Computed values

formula & symmetry & case & observed & method & result \\
\hline
InAl3As4 & Pmn21 & - & - & Boltzmann equation in r2SCAN+rVV10 & proportion of κ$_L$ due to wave-like phonon tunnelling at 300 K (Boltzmann equation, r2SCAN) 0.51 %; ratio of maximum to minimum directional lattice thermal conductivity at 300 K from the Boltzmann transport equation with the r2SCAN functional 1.18; 300 K lattice thermal conductivity (LTC) in the lowest-κ direction from r2SCAN Boltzmann transport calculations 21.61 W/m-K; r2SCAN Boltzmann-equation mean phonon linewidth relative to frequency at 300 K 0.36 %; direction-averaged lattice thermal conductivity κ$_L$ at 300 K from dispersion-corrected r2SCAN 23.8 W/m-K \\
LiBa3Ru2O9 & Cmcm & - & - & DFT-r2SCAN & theoretical density 6.19 g/cm³; decomposition energy ΔE$_d$ (compound minus competing phases) -53 meV per atom; cohesive energy 5.21 eV atom⁻¹ \\
Cu2SbI2 & R3m & temperature: 300 & - & Boltzmann equation in PET-MAD, on a structure that the potential relaxed and DFT didn't & average phonon linewidth-to-frequency ratio at 300 K from the Boltzmann transport equation with a machine-learned interatomic potential 50.09 % \\
BCo$_4$Ge & Pnma & - & - & DFT-r2SCAN & theoretical density 8.60 g/cm³; decomposition energy ΔE$_d$ (compound minus competing phases) 83 meV per atom; cohesive energy 4.88 eV atom⁻¹; density of states at the Fermi level 0.49 per eV per atom \\
MoS$_4$W & R$\bar{3}$m & temperature: 300 & - & r2SCAN+rVV10 & Tr(κ$_L$)/3 of the isotopically pure material at 300 K (BTE, r2SCAN functional) 128.15 W/m-K; τ$_{4ph}$⁻¹/τ$_{tot}$⁻¹ for heat-carrying modes (r2SCAN-BTE, T = 300 K) 3.7 %; mean free path above which phonons carry half of the heat at 300 K (Boltzmann transport, r²SCAN) 292.5 nm \\
CuF$_{24}$Ni$_8$ & Pmmm & wavelength: 555, thickness: 200 & - & r2SCAN, from the optical spectrum & conduction-electron plasma energy 2.11 eV \\
InMg & Fd$\bar{3}$m & (110)-oriented surface & - & DFT-r2SCAN & γ$_{surf}$ 0.6 J/m² \\
AgIn$_2$NaSe$_4$ & R$\bar{3}$m & - & - & DFT-HSE06 & theoretical minimum direct energy gap 0.94 eV \\
Al$_2$O$_5$Ti & P$\bar{1}$ & - & Al2O5Ti (Cmcm): formation enthalpy -2625.5 kJ/mol (298 K) & DFT-r2SCAN & heat of formation -3.3 eV atom⁻¹ \\
CaInSrTe$_4$Y & P2/m & - & - & DFT-r2SCAN & V/N 35 A^3/atom \\
InN & Pbam & - & InN (P63mc): band gap 0.67 eV & DFT-HSE06 & theoretical minimum direct energy gap 0.71 eV \\
Fe$_3$Ni$_2$ & I4/mmm & - & Fe0.6Ni0.4 (alloy, Fm-3m): ordered moment 2.44 μB (polycrystal, for Fe, 298 K, disordered, neutron scattering); Fe0.6Ni0.4 (alloy, L1_0, P4/mmm): saturation magnetisation 1.847 T (film, partially ordered, alternate monolayer deposition) & DFT-r2SCAN & largest atomic magnetic moment 2.96 μ_B; volume magnetization μ$_{0M}$ 2.02 T; abs((N_↑ − N_↓)/(N_↑ + N_↓)) at E$_F$ 60 %; min(E$_{non}$-FM) − E$_{FM}$ 63 meV per magnetic atom \\
Be$_4$Se$_3$Te & P$\bar{4}$3m & - & - & r2SCAN+rVV10 & theoretical density 4.53 g/cm³; decomposition energy ΔE$_d$ (compound minus competing phases) 34 meV per atom; cohesive energy 4.06 eV atom⁻¹ \\
H$_{12}$LaNi$_4$Sr$_3$ & Im$\bar{3}$m & - & - & DFT-r2SCAN & theoretical density 5.47 g/cm³; decomposition energy ΔE$_d$ (compound minus competing phases) 41 meV per atom; cohesive energy 3.26 eV atom⁻¹; density of states at the Fermi level 0.19 per eV per atom \\
Be$_3$GeP$_2$Te$_2$ & P$\bar{4}$m2 & - & - & DFT-HSE06 & theoretical minimum direct energy gap 1.47 eV; theoretical SOC-corrected band gap 1.23 eV \\
CoIn$_2$Zn & P4$_2$/mnm & - & - & DFT-r2SCAN & bulk modulus 93 GPa \\